Computed values

r2SCAN with HSE06 band edges gives Ti_Nb in Li8TaNb7O24 in R3, #146 (site 9b at 0.17 0.83 0.11) (remark: further charges may be stable) a number of unpaired spins in charge state +3 of 0.00, a number of unpaired spins in charge state +2 of 1 and a number of unpaired spins in charge state -1 of 0.00.
DFT-HSE06 gives a Tm substitutional on K in Al1 As2 K3 in P-1 (Wyckoff position 2i (0.46, 0.42, 0.31)) (remark: further charges may be stable; 4f levels left out) a (2+/1+) CTL above the VBM of 0.70 eV, a (2+/1+) CTL below the CBM of 0.46 eV, a (1+/0) CTL above the VBM of 0.90 eV and a (1+/0) CTL below the CBM of 0.26 eV.
DFT-r2SCAN gives the (110) facet of Sr2ZnN2 in I4/mmm, #139 (Sr2ZnN2 termination above Sr2ZnN2) a perpendicular relaxation of the outermost strontium atoms away from the slab's central plane of -0.04 Å, a perpendicular relaxation of the outermost nitrogen atoms away from the slab's central plane of -0.10 Å and a perpendicular relaxation of the outermost zinc atoms away from the slab's central plane of 0.02 Å.
r2SCAN with HSE06 band edges gives Y_i in orthorhombic Y2W3O12 a zero-phonon line energy E_ZPL for capture of a hole by the defect with charge +2 of 3.47 eV, a structural relaxation energy after a defect of charge +2 captures a hole of 1.40 eV, a mean phonon energy ħω for hole capture at q = +2 of 75 meV, a lower limit on the Huang–Rhys factor for hole capture by a center of charge +2 of 18.6, a classical hole capture barrier (q = +2) of 0.76 eV and a luminescence peak if a centre of charge +2 captures a hole radiatively of 2.07 eV.
r2SCAN with HSE06 band edges gives V_Cd in Ag2CdO4 in I4_1/a, #88 (in equilibrium with the phases into which the crystal would decompose) (remark: further charges may be stable) a formation energy ΔEf with the Fermi level at the center of the bandgap of 4.76 eV.
DFT-r2SCAN gives the (10-1) facet of Ca2Bi2O2S3 in C2/m, #12 (Ca termination above O) a perpendicular relaxation of the outermost calcium atoms away from the slab's central plane of -1.12 Å.
DD-RSH-CAM gives La on Pb's site in Pb2ZrTiO6 in R3m (site 3a at 0 0 0.5) (remark: further charges may be stable) a (1+/0) CTL above the VBM of 3.12 eV and a (1+/0) CTL below the CBM of 1.24 eV.
DFT-r2SCAN gives a nearest-neighbor S_O–V_Hf pair in monoclinic HfO2 in P2_1/c, #14 (remark: S_O–v_Hf(0) can rearrange into a lower defect; S_O–v_Hf can rearrange into a lower defect) a (0/2-) CTL above the VBM of 2.48 eV.
r2SCAN with HSE06 band edges predicts that V_Mg in inverse spinel Mg2SnO4 in Imma, #74 (site 4c at 0.25 0.25 0.25) has a (1-/2-) CTL above the VBM of 2.71 eV and a (1-/2-) CTL below the CBM of 1.77 eV.
DFT-HSE06 predicts that the (001) facet of HfZrO4 in P-4m2, #115 (O termination above Zr, from the bulk band edges) has an E_vac − E_CBM of 2.96 eV.
r2SCAN+rVV10 predicts that CsOsP in P4/nmm, #129 has a total magnetic moment per atom of 0.05 Bohr magnetons per atom.
r2SCAN with HSE06 band edges gives V_O in dolomite-type BaTi(BO3)2 in R-3, #148 (in the growth that favours it most) (remark: further charges may be stable; The perfect crystal gains by a distortion that a defect or a carrier set off in another calculation, so it is probably unstable at 0 K, and these numbers are for the undistorted form) a ΔEf(q = +2) with the Fermi energy at the VBM of -5.46 eV and a ΔEf(q = +1) with the Fermi energy at the VBM of -2.41 eV.
r2SCAN+rVV10 gives the (101) facet of AgBi2F12 in P-1, #2 (F termination above F and F) a mean tensile surface stress (τ11 + τ22)/2 of 0.2 N/m.
DFT-r2SCAN predicts that a neutral Fe vacancy in Sr2Fe3O3Se2 in Pbam (site 2a at 0 0 0, Fe-rich) has a formation energy of -0.01 eV.
DFT-r2SCAN gives the (10-12) surface of MgZnS2 in P3m1 (ending in half a plane of Mg over S, from the bulk band edges) a VBM depth below vacuum of 6.85 eV.
DFT-r2SCAN gives the (010) facet of perrierite-type Sr4Ti5Si4O22 in C2/m, #12 (half a plane of Ti2O12 termination above Sr4Ti3Si4O10) a perpendicular relaxation of the outermost titanium atoms away from the slab's central plane of -0.12 Å.